First-principles data

1. a-In-Zn-O (cation ratio In:Zn = 5:1), Zn atom (bonded to 5 O; 2.87 Å from the defect) at an O vacancy with one H 3.7 Å away (charge -1; as H on metal; the missing O was bonded to 3 In; the metals nearest to the vacant site are In at 1.9 Å, In at 2.0 Å, In at 2.4 Å, In at 2.7 Å and Zn at 4.0 Å): LAK on r²SCAN geometries (remark: such values missed their lab check; a learned potential made the glass; the structure isn't a minimum in HSE06; it may ionize in a larger cell; metals trap two of the electrons, and in HSE06 such forms are almost never as stable as charge +1) nuclear quadrupole coupling constant C_Q of ⁶⁷Zn 34.7 MHz
2. amorphous phase of In-Ga-Zn-O with 1:1:4 cation stoichiometry, Zn atom (bonded to 3 O and 1 H; to 4 O without the defect; 1.57 Å from the defect) at an O vacancy holding one H (charge -1; as H on metal; the missing O was bonded to 1 In and 2 Zn; nearest metals Zn at 1.6 Å, Zn at 1.8 Å, In at 1.8 Å, Zn at 2.8 Å and In at 2.9 Å): HSE06 on r²SCAN geometries (remark: such values missed their lab check; a learned potential made the glass; metals trap two of the electrons, and in HSE06 such forms are almost never as stable as charge +1) nuclear quadrupole coupling constant C_Q of ⁶⁷Zn 20.5 MHz
3. a-Ga-Zn-O (cation ratio Ga:Zn = 1:5), Zn atom (bonded to 4 O; 3.63 Å from the defect) at an O vacancy holding one H (charge -1; as H on metal; the missing O was bonded to 2 Ga and 1 Zn; nearest metals Ga at 1.4 Å, Ga at 1.6 Å, Zn at 1.7 Å, Zn at 3.2 Å and Zn at 3.3 Å): LAK on r²SCAN geometries (remark: such values missed their lab check; a learned potential made the glass; it may ionize in a larger cell; metals trap two of the electrons, and in HSE06 such forms are almost never as stable as charge +1) nuclear quadrupole coupling constant C_Q of ⁶⁷Zn 24.2 MHz
4. a-In-Zn-O (cation ratio In:Zn = 1:3), Zn atom (bonded to 5 O at 2.02 to 2.10 Å), defect-free, quenched sample 7: r2SCAN meta-GGA (remark: such values missed their lab check; a learned potential made the glass) nuclear quadrupole coupling constant C_Q of ⁶⁷Zn 17.3 MHz, asymmetry ηQ of the quadrupole coupling tensor 0.46
5. amorphous phase of In-Ga-Zn-O with 2:1:3 cation stoichiometry, Zn atom (bonded to 4 O; 3.12 Å from the defect) at interstitial H (charge +1; as a hydroxyl; nearest metals In at 2.7 Å, In at 2.8 Å, Zn at 2.8 Å, Zn at 2.8 Å and Ga at 3.1 Å): HSE06 on r²SCAN geometries (remark: such values missed their lab check; a learned potential made the glass; includes a lasting rearrangement of the glass; the sign means little, as η is near 1) nuclear quadrupole coupling constant C_Q of ⁶⁷Zn -22.8 MHz
6. amorphous phase of In-Ga-Zn-O with 1:3:2 cation stoichiometry, Zn atom (bonded to 5 O; 3.99 Å from the defect) at an O vacancy (charge 0; the missing O was bonded to 2 Ga and 1 Zn; nearest metals Ga at 1.5 Å, Ga at 1.5 Å, Zn at 2.0 Å, Ga at 2.9 Å and Zn at 3.5 Å): HSE06 on r²SCAN geometries (remark: such values missed their lab check; a learned potential made the glass) nuclear quadrupole coupling constant C_Q of ⁶⁷Zn 20.8 MHz
7. amorphous Ga-Zn oxide (Ga:Zn = 1:2), Zn atom (bonded to 4 O; 3.99 Å from the defect) at an O vacancy holding two H (charge +2; as one H on metal and a hydroxyl; the missing O was bonded to 1 Ga and 3 Zn; nearest metals Ga at 1.7 Å, Zn at 2.3 Å, Zn at 2.8 Å, Zn at 3.0 Å and Zn at 3.4 Å): LAK on r²SCAN geometries (remark: such values missed their lab check; a learned potential made the glass) nuclear quadrupole coupling constant C_Q of ⁶⁷Zn -7.0 MHz
8. a-In-Zn-O (cation ratio In:Zn = 2:1), Zn atom (bonded to 4 O at 1.93 to 2.09 Å), defect-free, quenched sample 5: r2SCAN meta-GGA (remark: such values missed their lab check; a learned potential made the glass) nuclear quadrupole coupling constant C_Q of ⁶⁷Zn 28.9 MHz, asymmetry ηQ of the quadrupole coupling tensor 0.49
9. a-Ga-Zn-O (cation ratio Ga:Zn = 2:1), Zn atom (bonded to 4 O; 3.78 Å from the defect) at an O vacancy holding one H (charge +1; as H on metal; the missing O was bonded to 3 Ga; nearest metals Ga at 1.6 Å, Ga at 2.7 Å, Ga at 3.2 Å, Ga at 3.4 Å and Zn at 3.4 Å): LAK on r²SCAN geometries (remark: such values missed their lab check; a learned potential made the glass) nuclear quadrupole coupling constant C_Q of ⁶⁷Zn 24.9 MHz
10. amorphous form of InGaZnO4, Zn atom (bonded to 4 O; 2.23 Å from the defect) at an O vacancy with one H 4.2 Å away (charge -1; as H on metal; the missing O was bonded to 2 In, 1 Ga and 1 Zn; the metals nearest to the vacant site are In at 1.6 Å, In at 2.0 Å, Zn at 2.2 Å, Ga at 3.3 Å and Ga at 3.4 Å): r2SCAN meta-GGA (remark: such values missed their lab check; a learned potential made the glass; metals trap two of the electrons, and in HSE06 such forms are almost never as stable as charge +1; the sign means little, as η is near 1) nuclear quadrupole coupling constant C_Q of ⁶⁷Zn 30.4 MHz, asymmetry ηQ of the quadrupole coupling tensor 0.94
11. amorphous phase of In-Ga-Zn-O with 1:4:1 cation stoichiometry, Zn atom (bonded to 4 O; 3.64 Å from the defect) at an O vacancy (charge +2; the missing O was bonded to 2 Ga and 1 Zn; nearest metals Zn at 2.0 Å, Ga at 2.4 Å, Ga at 3.0 Å, Zn at 3.5 Å and In at 3.6 Å): HSE06 on r²SCAN geometries (remark: such values missed their lab check; a learned potential made the glass) nuclear quadrupole coupling constant C_Q of ⁶⁷Zn 40.3 MHz
12. amorphous In-Ga-Zn oxide (In:Ga:Zn = 2:1:2), Zn atom (bonded to 4 O; 2.56 Å from the defect) at interstitial H (charge +1; as a hydroxyl; nearest metals Zn at 2.5 Å, Zn at 2.6 Å, In at 2.8 Å, In at 2.8 Å and In at 3.2 Å): r2SCAN meta-GGA (remark: such values missed their lab check; a learned potential made the glass; includes a lasting rearrangement of the glass) nuclear quadrupole coupling constant C_Q of ⁶⁷Zn 27.2 MHz, asymmetry ηQ of the quadrupole coupling tensor 0.21
13. amorphous In-Ga-Zn oxide (In:Ga:Zn = 1:2:1), Zn atom (bonded to 4 O; 2.95 Å from the defect) at interstitial H (charge -1; as H on metal; nearest metals Ga at 1.6 Å, Zn at 2.1 Å, In at 2.8 Å, Zn at 3.0 Å and Zn at 3.2 Å): LAK on r²SCAN geometries (remark: such values missed their lab check; a learned potential made the glass; usually not the lowest form at this charge) nuclear quadrupole coupling constant C_Q of ⁶⁷Zn 15.3 MHz
14. a-Ga-Zn-O (cation ratio Ga:Zn = 5:1), Zn atom (bonded to 4 O at 1.90 to 2.09 Å), defect-free, quenched sample 6: r2SCAN meta-GGA (remark: such values missed their lab check; a learned potential made the glass) nuclear quadrupole coupling constant C_Q of ⁶⁷Zn 18.9 MHz, asymmetry ηQ of the quadrupole coupling tensor 0.70
15. amorphous phase of In-Ga-Zn-O with 1:1:2 cation stoichiometry, Zn atom (bonded to 4 O at 1.90 to 2.20 Å), defect-free, quenched sample 8: HSE06 on r²SCAN geometries (remark: such values missed their lab check; a learned potential made the glass; the sign means little, as η is near 1) nuclear quadrupole coupling constant C_Q of ⁶⁷Zn 29.0 MHz
16. a-In-Zn-O (cation ratio In:Zn = 1:2), Zn atom (bonded to 4 O; 3.26 Å from the defect) at interstitial H (charge -1; as H on metal; nearest metals Zn at 1.8 Å, In at 2.0 Å, Zn at 2.8 Å, Zn at 3.0 Å and In at 3.0 Å): HSE06 on r²SCAN geometries (remark: such values missed their lab check; a learned potential made the glass; usually not the lowest form at this charge) nuclear quadrupole coupling constant C_Q of ⁶⁷Zn 23.5 MHz